bare W(110) surface, N atom (in C8H23N4Ti; bonded to 2 C and Ti, and to W of the surface; one of 3 alike) of reacted Ti(NMe2)4 (split into C8H23N4Ti (on W) and H (on W)), coverage 0.88 per nm² / r²SCAN ΔSCF on r²SCAN+rVV10 geometries (remark: not checked against measurements; other products may be lower) / XPS chemical shift of N 1s relative to nitrogen bonded to 2 C and Ti in gaseous tetrakis(dimethylamido)titanium, corrected by adding the adsorbate-free substrate's work function 0.91 eV / initial-state part of the N 1s shift (relative to N bonded to 2 C and Ti in gaseous Ti(NMe2)4, after adding the adsorbate-free surface's work function) 3.24 eV / final-state (screening) part of the N 1s shift (relative to N bonded to 2 C and Ti in gaseous Ti(NMe2)4, after adding the adsorbate-free surface's work function) -2.33 eV